DFT results

| Crystal | Theory | Remark | Penetration barrier through the sheet from the most stable site [eV] |
|---|---|---|---|
| Sn adatom on free-standing DV-graphene | rev-vdW-DF2 on r2SCAN+rVV10 geometries | not checked against measurements; the highest hop lies on one face, not in the crossing; leaving the opening costs more | 1.51 |
| Ir single atom on pristine GaS monolayer, free-standing | rev-vdW-DF2 on r2SCAN+rVV10 geometries | not checked against measurements | 2.53 |
| one Ta atom on free-standing pristine monolayer GaS | r2SCAN+rVV10 | not checked against measurements; a lower state that displaces an atom of the sheet isn't counted | 1.41 |
| Pt adatom on free-standing 1L 1H-MoTe2 with one top-face Te atom exchanged for O | RPBE on r2SCAN+rVV10 geometries | not checked against measurements | 0.64 |
| one Al atom on free-standing pristine monolayer 1H-MoTe2 | HSE06+rVV10 on r2SCAN+rVV10 geometries | not checked against measurements | 2.46 |
| one Sb atom on free-standing monolayer 1H-WS2 with one W vacancy | HSE06+rVV10 on r2SCAN+rVV10 geometries | not checked against measurements; assumes that the spin changes freely; leaving the opening costs more | 2.82 |
| Mo single atom on pristine 1H-phase MoS2 monolayer, free-standing | rev-vdW-DF2 on r2SCAN+rVV10 geometries | not checked against measurements; the saddle is unconfirmed; assumes that the spin changes freely; a lower state that displaces an atom of the sheet isn't counted | 2.63 |
| one Re atom on suspended single-layer 1H-TaS2 containing one Ta vacancy | rev-vdW-DF2 | not checked against measurements; the top is a crossing of two electronic states; leaving the opening costs more | 5.98 |
| Fe single atom on pristine InSe monolayer, free-standing | r2SCAN+rVV10 | not checked against measurements; may not be converged; assumes that the spin changes freely | 1.23 |
| single Ru atom on suspended single-layer 1T-TiS2 with one V_S in the top face | r2SCAN+rVV10 | not checked against measurements; a lower state that displaces an atom of the sheet isn't counted | 1.62 |
| lone rhenium adatom on suspended monolayer graphene with a subnanometre pore of one missing C6 ring, its 6 rim atoms replaced by oxygen | rev-vdW-DF2 on r2SCAN+rVV10 geometries | not checked against measurements; a lower state that displaces an atom of the sheet isn't counted | 2.47 |
| Fe adatom on free-standing graphene with a divacancy having 4 edge C atoms substituted by O | r2SCAN+rVV10 | not checked against measurements; a lower path may be missing; assumes that the spin changes freely; a lower state that displaces an atom of the sheet isn't counted | 1.46 |
| one Pb atom on suspended single-layer 1H-WSe2 containing one W vacancy | r2SCAN+rVV10 | not checked against measurements; assumes that the spin changes freely; leaving the opening costs more | 1.52 |
| V adatom on a free-standing 1T-SnS2 monolayer containing a single top-layer S vacancy | HSE06+rVV10 on r2SCAN+rVV10 geometries | not checked against measurements; assumes that the spin changes freely | 2.61 |
| 1T-PtS2 monolayer, free-standing, with adjacent upper-face and lower-face S vacancies at minimum separation and one Al atom | rev-vdW-DF2 on r2SCAN+rVV10 geometries | not checked against measurements; the empty opening is metastable; leaving the opening costs more; a lower state that displaces an atom of the sheet isn't counted | 1.30 |
| one V atom on free-standing pristine monolayer GaSe | RPBE on r2SCAN+rVV10 geometries | not checked against measurements; the highest hop lies on one face, not in the crossing | 1.41 |
| one Nb atom on free-standing pristine monolayer GaSe | rev-vdW-DF2 on r2SCAN+rVV10 geometries | not checked against measurements; the top is a crossing of two electronic states; the highest hop lies on one face, not in the crossing | 2.59 |
| isolated Ni atom on defective free-standing ML GaSe (one V_Se, upper face) | RPBE on r2SCAN+rVV10 geometries | not checked against measurements | 2.33 |
| one Sn atom on suspended single-layer 1H-WS2 containing one W vacancy | RPBE on r2SCAN+rVV10 geometries | not checked against measurements; leaving the opening costs more | 1.77 |
| 1T-ZrS2 monolayer, free-standing, with adjacent upper-face and lower-face S vacancies at minimum separation and one Mo atom | RPBE on r2SCAN+rVV10 geometries | not checked against measurements; may not be converged; the empty opening is metastable; assumes that the spin changes freely | 1.43 |
| single Mo atom on bicrystalline freestanding monolayer h-BN, 21.8° tilt boundary, 5-7 ring structure with N-N bonds | r2SCAN+rVV10 | not checked against measurements; the highest hop lies on one face, not in the crossing | 2.33 |
| one Hf atom on free-standing monolayer 1T-PtS2 with one S vacancy in the upper face | r2SCAN+rVV10 | not checked against measurements; assumes that the spin changes freely; a lower state that displaces an atom of the sheet isn't counted; a site away from the opening is lower | 3.63 |
| one Re atom on free-standing monolayer h-BN with a single B vacancy whose 3 rim atoms are replaced by O | r2SCAN+rVV10 | not checked against measurements; the top is a crossing of two electronic states; assumes that the spin changes freely | 2.02 |
| Nb single atom on pristine 1H-phase MoSe2 monolayer, free-standing | rev-vdW-DF2 on r2SCAN+rVV10 geometries | not checked against measurements; assumes that the spin changes freely; a lower state that displaces an atom of the sheet isn't counted | 1.68 |
| one Y atom on free-standing pristine hexagonal bilayer SiO2 | rev-vdW-DF2 on r2SCAN+rVV10 geometries | not checked against measurements; the path didn't fully converge | 2.26 |
| 1T-TiS2 monolayer, free-standing, with adjacent upper-face and lower-face S vacancies at minimum separation and one W atom | rev-vdW-DF2 on r2SCAN+rVV10 geometries | not checked against measurements; the empty opening is metastable; assumes that the spin changes freely; a lower state that displaces an atom of the sheet isn't counted | 1.58 |
| one Hf atom on free-standing monolayer InSe with one Se vacancy in the upper face | RPBE on r2SCAN+rVV10 geometries | not checked against measurements; may not be converged; the atom pulls one of the sheet's from its place; the highest hop lies on one face, not in the crossing; a lower state that displaces an atom of the sheet isn't counted | 1.30 |
| isolated Rh atom on defective free-standing ML GaS (one V_S, upper face) | HSE06+rVV10 on r2SCAN+rVV10 geometries | not checked against measurements; leaving the opening costs more | 4.20 |
| one Ca atom on suspended single-layer 1H-WSe2 containing one W vacancy | RPBE on r2SCAN+rVV10 geometries | not checked against measurements; assumes that the spin changes freely; leaving the opening costs more | 2.26 |
| one Sn atom on suspended single-layer 1H-MoS2 containing one Mo vacancy | HSE06+rVV10 on r2SCAN+rVV10 geometries | not checked against measurements; leaving the opening costs more | 2.34 |
| one Mo atom on free-standing pristine monolayer 1T-PtS2 | r2SCAN+rVV10 | not checked against measurements | 2.20 |
| one Rh atom on suspended single-layer 1H-TaS2 containing one Ta vacancy | RPBE on rev-vdW-DF2 geometries | not checked against measurements; leaving the opening costs more | 3.77 |